First-principles data

| Compound | Symmetry | System | Theory | Result |
|---|---|---|---|---|
| CF3I | Cmce | pressure: 1.5 GPa | HISS | computed smallest direct gap 5.045 eV; hole mass (harmonic mean over directions) 1.386 m_e |
| Sc2S2Se | Immm | strained +3% in shear between [001] and [100] | DFT-HSE06 | mean electron effective mass 0.45 electron masses |
| Pb3NiBa | I4mm | - | vdW-DF-C09 | volume 27.5 Å³ per atom |
| MnZnO3 | Cmcm | - | DFT-PBEsol | volume 13.5 Å³ per atom |